We ran PBEsol on the neutral Pt self-interstitial (Pt_i) in trigonal radium platinum bismuth oxide (RaPtBiO6) in P312 (27-atom supercell) and found that its DOS within ~0.4 eV of EF is 0.592 states/eV per atom.

When the neutral Pt self-interstitial (Pt_i) in tetragonal barium iridium platinum germanide (Ba2IrPt3Ge4) in P-4m2 (30-atom supercell) is calculated with optB88-vdW, the DOS within ~0.4 eV of EF is 0.486 states/eV per atom.

We ran HSE06 on a neutral Mo vacancy (next to 2 S, 2 Se and 2 Te) in a sheet of Mo2SSe2Te (36-atom cell) (remark: doubtful) and found that its VBM depth below vacuum is 4.92 eV.

When a neutral Pb vacancy (V_Pb) (next to 3 S and 3 Se) in monoclinic ordered PbS0.4Se0.6 in C2/m (30-atom cell, chemical potentials of the pure elements) is calculated with mBEEF (remark: doubtful: it includes the strain energy of another functional's geometry), the E_form is 2.09 eV.

When the (110) facet of cubic EuHg intermetallic in Pm-3m (5.4-Å-thick slab) is calculated with r2SCAN, the γ_surf is 0.66 J/m2.

We ran HSE06 on the (110) facet of orthorhombic cobalt nickel boride (CoNi2B) in Cmcm (10.3-Å-thick slab) and found that its net magnetic moment μ is 0.58 μB per atom.

When neutral Ne in an interstitial position (Ne_i) in tetragonal sodium thallium niobium oxide (Na2TlNbO4) in I-42m (32-atom supercell) is calculated with TM, the median optical transition energy E_med is 6.867 eV.

We ran MS-B86bl on the (11-20) surface of Cs3RbNa2As2 in P3m1 (5.4 Å film) and found that its VBM depth below vacuum is 1.69 eV.

We ran GAM on a neutral Ta vacancy (V_Ta) (14-fold site) in orthorhombic Ta4Ni3 intermetallic in Cmmm (28-atom supercell) and found that its DOS within ~0.4 eV of EF is 0.978 states/eV per atom.

We ran HSE06 on a (100) thin film of Ru4Ni3 intermetallic (t_film ≈ 8 Å, surface ∥ parent {221}_cubic, outermost Ru → Rh) and found that its DOS within ~0.2 eV of EF is 0.861 states/eV per atom.

When N incorporated on the O sublattice (N_O) (3-fold site) in a sheet of MnTeMoO6 (1 in every 24 substituted) is calculated with r2SCAN (remark: not the ground state; doubtful), the VBM depth below vacuum is 6.37 eV.

When GaAsS3Se in P1 is calculated with HSE06, the computed widest band gap in the vicinity of the Fermi level is 2.489 eV and the computed energy gap between occupied and unoccupied states is 2.489 eV.

We ran PBEsol on the (100) facet of tetragonal U2Pt2In intermetallic in P4/mbm (11.5-Å-thick slab) (remark: not the ground state) and found that its mean nearest-neighbour distance is 2.820 Å, its film thickness measured between the outermost atomic centers is 9.939 Å and its shortest nearest-neighbor distance is 2.772 Å.

When tetragonal strontium ruthenium germanide (SrRuGe3) in I4mm is calculated with HISS, the computed E_gap is 0.00 eV.

When a neutral C vacancy (V_C) in trigonal SnGe14C in P3m1 (64-atom supercell) is calculated with GFN1-xTB (tight binding), the DOS within ~0.4 eV of EF is 0.146 states/eV per atom.

When Mn incorporated on the Cu sublattice (Mn_Cu) (site 3 of 3) in monoclinic Pt6Cu5Al intermetallic in C2/m (1 in every 15 substituted) is calculated with r2SCAN, the unit-cell edge length a is 3.951 Å, the lattice constant b is 11.83 Å, the lattice constant c is 6.990 Å, the ⟨d⟩ from the doped site to its 12 NNs is 2.694 Å and the change in cell volume per atom is 0.530 %.